{"formula": "orthorhombic ZrCu₄Al₈", "sg": "Immm", "case": "neutral Cu-site vacancy, 26-atom cell", "xc": "DFT (r2SCAN)", "mean outward shift of the defect site's first shell of neighbours [Å]": -0.038, "largest shift of a host atom [Å]": 0.076}
{"formula": "cubic V₃Mn", "sg": "Pm3̄n", "case": "neutral Mn-site vacancy, 32-atom cell", "xc": "DFT (r2SCAN)", "mean outward shift of the defect site's first shell of neighbours [Å]": 0.043, "largest shift of a host atom [Å]": 0.060}
{"formula": "orthorhombic Ru₃GaAl₂", "sg": "Cmmm", "case": "neutral Ga-on-Al antisite, 24-atom cell", "xc": "DFT (r2SCAN)", "mean outward shift of the defect site's first shell of neighbours [Å]": -0.009, "largest shift of a host atom [Å]": 0.022}
{"formula": "triclinic ordered PbCdS₁.₅Te₀.₅", "sg": "P1", "case": "neutral S-site vacancy (site 2 of 3), 32-atom cell", "xc": "DFT (r2SCAN)", "mean outward shift of the defect site's first shell of neighbours [Å]": -0.069, "largest shift of a host atom [Å]": 0.389}
{"formula": "HfTaSe3Te", "sg": "P3m1", "case": "neutral Ta-on-Hf antisite, 24-atom cell", "xc": "r2SCAN+D3(BJ)", "mean outward shift of the defect site's first shell of neighbours [Å]": -0.043, "largest shift of a host atom [Å]": 0.046}
{"formula": "orthorhombic Ni₃Cu", "sg": "Cmmm", "case": "neutral Ni-site vacancy (next to 4 Cu and 8 Ni), 32-atom cell", "xc": "DFT (PBEsol)", "mean outward shift of the defect site's first shell of neighbours [Å]": -0.022, "largest shift of a host atom [Å]": 0.047}
{"formula": "HfCo2", "sg": "Fd-3m", "case": "neutral Co vacancy, 24-atom cell", "xc": "DFT (r2SCAN)", "mean outward shift of the defect site's first shell of neighbours [Å]": -0.049, "largest shift of a host atom [Å]": 0.050}
{"formula": "orthorhombic LaRhGe₂", "sg": "Cmcm", "case": "neutral Rh-site vacancy, 32-atom cell", "xc": "DFT (r2SCAN)", "mean outward shift of the defect site's first shell of neighbours [Å]": 0.003, "largest shift of a host atom [Å]": 0.074}
{"formula": "monoclinic SrMg₇Al₅", "sg": "Cm", "case": "neutral Al-on-Mg antisite (next to 4 Al, 9 Mg and 1 Sr), 26-atom cell", "xc": "DFT (r2SCAN)", "mean outward shift of the defect site's first shell of neighbours [Å]": -0.022, "largest shift of a host atom [Å]": 0.091}
{"formula": "1T-CrTe₂", "case": "neutral Te-site vacancy, 27-atom cell", "xc": "rev-vdW-DF2", "mean outward shift of the defect site's first shell of neighbours [Å]": 0.176, "largest shift of a host atom [Å]": 0.178}
{"formula": "Y2PtNiC", "sg": "P4/mmm", "case": "neutral C vacancy, 30-atom cell", "xc": "DFT (r2SCAN)", "mean outward shift of the defect site's first shell of neighbours [Å]": -0.174, "largest shift of a host atom [Å]": 0.174}
{"formula": "tetragonal AgCu₂VSe₄", "sg": "P4̄2m", "case": "neutral Ag-on-Cu antisite, 32-atom cell", "xc": "DFT (r2SCAN)", "mean outward shift of the defect site's first shell of neighbours [Å]": 0.166, "largest shift of a host atom [Å]": 0.191}
{"formula": "rhombohedral ScCu₂InO₄", "sg": "R3̄m", "case": "neutral Cu-on-Sc antisite, 32-atom cell", "xc": "DFT (PBEsol)", "mean outward shift of the defect site's first shell of neighbours [Å]": -0.011, "largest shift of a host atom [Å]": 0.053}
{"formula": "rhombohedral MgZn₆O₇", "sg": "R3m", "case": "neutral Zn-site vacancy (site 3 of 6), 42-atom cell", "xc": "DFT (r2SCAN)", "mean outward shift of the defect site's first shell of neighbours [Å]": 0.253, "largest shift of a host atom [Å]": 0.281}
{"formula": "rhombohedral HfZr₂V₂N₅", "sg": "R3̄m", "case": "neutral Hf-site vacancy, 40-atom cell", "xc": "DFT (r2SCAN)", "remark": "doubtful", "mean outward shift of the defect site's first shell of neighbours [Å]": 0.053, "largest shift of a host atom [Å]": 0.231}
{"formula": "hexagonal Ti₃Ru₂Sn₃", "sg": "P6̄2m", "case": "neutral Sn-on-Ru antisite, 24-atom cell", "xc": "DFT (r2SCAN)", "mean outward shift of the defect site's first shell of neighbours [Å]": 0.107, "largest shift of a host atom [Å]": 0.141}
{"formula": "Ga4AlP2As3", "sg": "P1", "case": "neutral Ga vacancy (site 3 of 4), 30-atom cell", "xc": "DFT (r2SCAN)", "mean outward shift of the defect site's first shell of neighbours [Å]": -0.122, "largest shift of a host atom [Å]": 0.205}
{"formula": "cubic Ti₃Sn", "sg": "Pm3̄n", "case": "neutral Ti-site vacancy, 32-atom cell", "xc": "DFT (r2SCAN)", "mean outward shift of the defect site's first shell of neighbours [Å]": 0.004, "largest shift of a host atom [Å]": 0.176}
{"formula": "Rb2NaTlF6", "sg": "Fm-3m", "case": "neutral Tl vacancy, 40-atom cell", "xc": "DFT (r2SCAN)", "remark": "doubtful: the cell's symmetry or starting geometry may have kept it from a lower structure", "mean outward shift of the defect site's first shell of neighbours [Å]": -0.025, "largest shift of a host atom [Å]": 0.146}
{"formula": "rhombohedral ordered Ga₀.₂₅Al₀.₇₅P₀.₅As₀.₅", "sg": "R3m", "case": "neutral P-site vacancy (next to 3 Al and 1 Ga), 32-atom cell", "xc": "DFT (r2SCAN)", "mean outward shift of the defect site's first shell of neighbours [Å]": -0.081, "largest shift of a host atom [Å]": 0.372}
{"formula": "tetragonal NbZn₂Ga", "sg": "P4/mmm", "case": "neutral Nb-on-Ga antisite, 32-atom cell", "xc": "DFT (r2SCAN)", "mean outward shift of the defect site's first shell of neighbours [Å]": 0.001, "largest shift of a host atom [Å]": 0.043}
{"formula": "tetragonal Mg₆YTi", "sg": "P4/mmm", "case": "neutral Y-on-Mg antisite (site 2 of 2), 32-atom cell", "xc": "DFT (r2SCAN)", "mean outward shift of the defect site's first shell of neighbours [Å]": 0.059, "largest shift of a host atom [Å]": 0.129}
{"formula": "Nb2WCo9", "sg": "P4/mmm", "case": "neutral W vacancy, 48-atom cell", "xc": "DFT (r2SCAN)", "mean outward shift of the defect site's first shell of neighbours [Å]": -0.044, "largest shift of a host atom [Å]": 0.088}
{"formula": "monoclinic Ga₃Al₃N₅P", "sg": "Pm", "case": "neutral N-site vacancy (site 1 of 5), 24-atom cell", "xc": "DFT (r2SCAN)", "mean outward shift of the defect site's first shell of neighbours [Å]": -0.001, "largest shift of a host atom [Å]": 0.107}